Calculated properties

| compound | symmetry | system | theory | result |
|---|---|---|---|---|
| Zn4SSe2Te | I-4, no. 82 | point defect Se_S^{0}, relative to the pure elements, supercell of 32 atoms | DFT-r2SCAN | formation energy 0.20 eV |
| Al12Cu3Ag | Fmmm, no. 69 | point defect Au_Cu (next to 4 Ag and 8 Al), substituted fraction x = 1/6 | PET-OMAD-S (machine-learned potential) | substitution energy -0.37 eV |
| Zn2Ag3CuSi2S8 | P1, no. 1 | - | DFT-PBEsol | electron effective mass 0.20 m_e |
| Al4PtRh3 (110) | P4/mmm, no. 123 | 4.1 Å slab | DFT-PBEsol | density of states within about 0.2 eV of the Fermi level 0.521 states/eV per atom |